Simulation summary

Task: estimate the LAK on r2SCAN geometries result for the O atom (of those within 4 Å) whose 1s level changes most at an O vacancy holding two H (charge 0) in amorphous In-Zn oxide (In:Zn = 1:3) (remark: such values missed their lab check; a learned potential made the glass; some sites include a lasting rearrangement of the glass).
Answer: size of the quadrupole coupling C_Q of ¹⁷O (mean over 7 sites) 3.55 MHz, size of the quadrupole coupling C_Q of ¹⁷O (lowest of 7 sites) 1.03 MHz, size of the quadrupole coupling C_Q of ¹⁷O (highest of 7 sites) 4.88 MHz and scatter (1σ) of the size of the quadrupole coupling C_Q of ¹⁷O (over 7 sites) 1.37 MHz

Q: What does HSE06 on r2SCAN geometries give for the O atom (of those within 4 Å) whose 1s level changes most at an O vacancy (charge +2) in amorphous In-Zn-O with In:Zn = 1:2 (remark: such values missed their lab check; a learned potential made the glass; some sites aren't minima in HSE06; some sites include a lasting rearrangement of the glass)?
A: The size of the quadrupole coupling C_Q of ¹⁷O (mean over 31 sites) is 3.29 MHz, the size of the quadrupole coupling C_Q of ¹⁷O (lowest of 31 sites) is 1.35 MHz, the size of the quadrupole coupling C_Q of ¹⁷O (highest of 31 sites) is 5.85 MHz, the scatter (1σ) of the size of the quadrupole coupling C_Q of ¹⁷O (over 31 sites) is 1.21 MHz, the size of the quadrupole coupling C_Q of ¹⁷O (mean over the 3 sites where it's bonded to 2 In and 1 Zn) is 4.16 MHz and the size of the quadrupole coupling C_Q of ¹⁷O (mean over the 8 sites where it's bonded to 2 In and 2 Zn) is 3.00 MHz.

Task: estimate the HSE06 on r2SCAN geometries result for the O atom (of those within 4 Å) whose 1s level changes most at an O vacancy (charge 0) in amorphous In-Ga-O with In:Ga = 3:1 (remark: such values missed their lab check; a learned potential made the glass; some sites may ionize in a larger cell; some sites aren't minima in HSE06; some sites include a lasting rearrangement of the glass).
Answer: size of the quadrupole coupling C_Q of ¹⁷O (mean over 28 sites) 4.03 MHz, size of the quadrupole coupling C_Q of ¹⁷O (lowest of 28 sites) 1.28 MHz, size of the quadrupole coupling C_Q of ¹⁷O (highest of 28 sites) 7.11 MHz, scatter (1σ) of the size of the quadrupole coupling C_Q of ¹⁷O (over 28 sites) 1.75 MHz, size of the quadrupole coupling C_Q of ¹⁷O (mean over the 10 sites where it's bonded to 2 In and 1 Ga) 5.29 MHz and size of the quadrupole coupling C_Q of ¹⁷O (mean over the 3 sites where it's bonded to 2 In and 2 Ga) 2.47 MHz

Q: What does HSE06 on r2SCAN geometries give for the O atom (of those within 4 Å) whose 1s level changes most at interstitial H (charge -1) in non-crystalline In–Ga–Zn oxide with [In]:[Ga]:[Zn] = 1:1:4 (remark: such values missed their lab check; a learned potential made the glass; some sites include a lasting rearrangement of the glass; most sites probably have a lower form)?
A: The size of the quadrupole coupling C_Q of ¹⁷O (mean over 24 sites) is 3.50 MHz, the size of the quadrupole coupling C_Q of ¹⁷O (lowest of 24 sites) is 0.96 MHz, the size of the quadrupole coupling C_Q of ¹⁷O (highest of 24 sites) is 5.08 MHz, the scatter (1σ) of the size of the quadrupole coupling C_Q of ¹⁷O (over 24 sites) is 1.14 MHz, the size of the quadrupole coupling C_Q of ¹⁷O (mean over the 3 sites where it's bonded to 1 Ga and 3 Zn) is 2.66 MHz and the size of the quadrupole coupling C_Q of ¹⁷O (mean over the 3 sites where it's bonded to 1 In, 1 Ga and 1 Zn) is 4.66 MHz.